We ran r²SCAN+rVV10 on Cs2NiSe16 (space group P-4b2) and found that its rigidity modulus is 11 GPa and its Young's modulus (Y) is 28 GPa.
We ran crystal optics for second-harmonic generation (r²SCAN+rVV10's bands, shifted to HSE06's gap) on Cs₄Te₃SeS₂ (space group P1) (wavelength: 10600) and found that its SHG walk-off angle (best PM direction, 10600 nm fundamental) is 13.9 °, its Δn at 10600 nm is 0.758 and its short-wavelength phase-matching limit of the SHG output is 802 nm.
We ran r2SCAN meta-GGA on Cu₁₃Al₃ (space group Amm2) and found that its mean interband contribution to Im ε between 800 and 2500 nm is 23.8, its average 700–1350 nm optical absorption per particle volume for a small spherical nanoparticle in water is 1.1 μm² per μm³ and its average 400–700 nm optical absorption per particle volume for a small spherical nanoparticle in water is 24.5 μm² per μm³.
When ZnBiSb (space group P4₁2₁2) is calculated with r²SCAN+rVV10, the net magnetic moment μ is 0.00 Bohr magnetons per atom.
When Au3Sn (space group Pm-3m) is calculated with r2SCAN meta-GGA, the E_form is 0.04 eV per atom.
We ran r2SCAN meta-GGA on PaB₁₂ (space group Fm3̄m) and found that its bulk modulus B_0 is 247 GPa.
We ran r2SCAN meta-GGA on Mg₆Cd₂SeS₇(101̄0) (space group P3m1) and found that its specific surface energy is 0.55 J/m^2.
When La₂ScAlO₆ (space group P2₁/c) is calculated with r2SCAN meta-GGA, the rigidity modulus is 97 GPa and the Young's modulus (Y) is 246 GPa.